Formula	Space group	Case	Functional	Result
MoN2	P-6m2	(11-20) surface, 11.5 Å film	r²SCAN	mean nearest-neighbour (NN) spacing 1.596 Å; distance between the top and bottom atomic planes of the slab 10.12 Å; min. internuclear distance 1.314 Å
Ni₉CoFe₂	P4/mmm	Mn_Co center, 1 in 4	r²SCAN	electronic DOS in a window of about ±0.4 eV centered on the Fermi energy 0.716 states/eV per atom; spin polarization around the Fermi energy -61.81 %; total spin moment per cell 60.01 Bohr magnetons; largest single-site spin moment (m_max) 3.660 Bohr magnetons
ZnNi₂Mo(110) surface	P4/mmm	5.6 Å film	r2SCAN+rVV10	γ_surf 2.77 J m-2
La₅P₄As	-	thin (001)-oriented layer, about 11 Å thick ({110} on the underlying cubic axes), with Ce for the outermost La	vdW-DF-cx+U	workfunction 3.47 eV